formula & space group & case & functional & remark & result \\
\hline
MoTeS on BiOBr & - & - & r2SCAN+rVV10 & - & E$_{bind}$ 14.0 meV/Å²; vertical distance between the layers 3.37 angstrom; interface dipole Δ 0.0810 eV \\
4H-SiC/a-Ta$_{2}$Zr$_{2}$O$_{9}$ interface & - & - & r²SCAN & a learned potential made the glass & insulator density 6.25 g/cm3; high-frequency dielectric constant of the insulator 4.12 \\
Fm-3m Pt(100)/I4/mmm BaO$_{2}$(001) stack & - & - & r2SCAN+rVV10 with HSE06 band edges & this method failed a lab check: a barrier's change between two metals on one substrate & n-SBH 2.37 eV; p-SBH 1.48 eV \\
monolayer MoTe$_{2}$ in contact with VTe$_{2}$ & - & - & r2SCAN+rVV10 & - & work per unit area to rigidly separate the interface 0.330 J/m2; vertical distance between the monolayer and the surface 3.60 angstrom; WF of the contact 4.82 eV; change in E$_{vac}$ after adding the 2D layer -0.137 eV \\
TbAl2Ge2 & P-3m1 & (0001) surface & r²SCAN & - & surface energy σ 0.82 J/m2 \\
Fm-3m Mg$_{2}$Si(111) with a Fm-3m Ag(111) overlayer & - & - & r2SCAN+rVV10 & this method failed a lab check: work of separation & interface separation energy 1.26 J/m2 \\
P-6m2 WC(11-20) on Pmn21 Ag3PS4(010) & - & - & r2SCAN+rVV10 & - & shortest interfacial contact distance 1.82 angstrom; interface dipole Δ -0.857 eV \\
I4/mcm CuAl$_{2}$(110) with a Cmcm TiSi$_{2}$(010) overlayer & - & - & r2SCAN+rVV10 & - & interface separation energy 2.71 J/m2; shortest interfacial contact distance 2.61 angstrom; contact potential difference -0.394 eV \\
P4/nmm PrOI(001) on Pm-3m BaSnO3(100) & - & - & r2SCAN+rVV10 & - & interface separation energy 0.376 J/m2; shortest interfacial contact distance 3.26 angstrom; interface dipole Δ -0.991 eV \\
Rh$_{3}$Cu on top of a-ZrO$_{2}$ & - & - & r2SCAN with HSE06 band edges & a learned potential made the glass; doubtful & p-SBH 3.33 eV \\
P6$_{3}$mc CdS(11-20) with a Cmcm TiSi$_{2}$(010) overlayer & - & - & r2SCAN+rVV10 & - & shortest interfacial contact distance 2.58 angstrom; interface dipole Δ -0.333 eV \\
Pnma TiSi(001) with a P6$_{3}$/mmc Tc(0001) overlayer & - & - & r2SCAN+rVV10 & - & interface separation energy 4.35 J/m2; shortest interfacial contact distance 2.36 angstrom; contact potential difference 0.710 eV \\